DFT results

1. Ti2RuNi2Al5 in P4/mmm: MACE-MPA-0 (machine-learned potential) softest optical mode frequency at q = 0 (negative if unstable) 85.76 1/cm
2. Co₃Fe₂ in I4/mmm, substitutional Ni on the Co site (8-fold site), 1 in every 15 substituted: r²SCAN electronic DOS in a window of about ±0.4 eV centered on the Fermi energy 0.498 states/eV per atom, spin polarisation near the Fermi level -45.19 %, net spin magnetic moment per cell 55.54 μ_B, max. atomic spin moment m_s 3.039 μ_B